Calculated properties

Task: estimate the vdW-DF-cx result for Hf6NbC4N3 in R3m.
Answer: density of states within about 0.4 eV of the Fermi energy 0.213 states/eV per atom

Task: estimate the PET-OMAD-S (machine-learned potential) result for VWCO in R3m.
Answer: B0 205 GPa